When tetragonal LiBF4 (lithium tetrafluoroborate) in I-42m, no. 121 is calculated with r²SCAN0, the calculated least direct gap is 12.89 eV, the density is 2.54 g/cm³ and the energy above competing phases is 33 meV/atom. When LiBF4 (P3121) is measured, the density is 1.967 g/cm³. When monoclinic C3NCl in P2_1/m, no. 11 is calculated with r²SCAN+D4, the volume is 17.6 Å³/atom. We ran DFT-r2SCAN on tetragonal YMo2Si2C in P4/mmm, no. 123 and found that its density is 6.21 g/cm³, its energy above competing phases is 72 meV/atom, its cohesive energy is 5.86 eV/atom and its states at Fermi level is 0.46 per eV per atom. We ran r²SCAN+U on tetragonal RbMnF4 in P4/mmm, no. 123 and found that its formation energy is -2.93 eV/atom. We ran HSEsol on rhombohedral Hg2MoSe2 in R3m, no. 160 and found that its net magnetic moment is 0.00 μB/atom. When LiPdPtZn in I4/mmm is calculated with r²SCAN+rVV10, the volume is 13.2 Å³/atom. We ran spin-polarised G0W0 from HSE06 on rhombohedral Mn3PdO8 in R-3m, no. 166 and found that its margin from the conduction edge up to the lowest empty d level by G0W0 from HSE06 is 0.00 eV. We ran r²SCAN+rVV10 on hexagonal CsK2Zn3Sb3 in P6_3/mcm, no. 193 and found that its calculated band gap is 0.98 eV. We ran DFT-r2SCAN on orthorhombic ScZrGe2 in Amm2, no. 38 and found that its net magnetic moment is 0.00 μB/atom. When hexagonal MgV2B6 in P6/mmm, no. 191 is calculated with DFT-r2SCAN, the shear modulus is 235 GPa and the Young's modulus is 532 GPa. When monoclinic CoS2O7 in C2, no. 5 is calculated with DFT-PBEsol, the width W of the frontier d bands is 1.16 eV, the strongest hopping in the frontier d bands is 0.124 eV and the spread of the frontier d orbitals' levels is 0.68 eV. When CaFe2O4-type NaMn2O4 is calculated with r²SCAN+U, the calculated band gap is 0.70 eV. When orthorhombic VOsP in Pnma, no. 62 (NM calculation) is calculated with DFT-r2SCAN, the bulk modulus is 273 GPa. When simple hexagonal silicon in P6/mmm, no. 191 is calculated with r²SCAN+rVV10, the net magnetic moment is 0.00 μB/atom. We ran DFT-r2SCAN on orthorhombic Ho2Hg in Pnma, no. 62 and found that its volume is 26.7 Å³/atom. When Be2AlF7 in R-3 is calculated with DD-r²SCANH, the calculated band gap is 15.34 eV.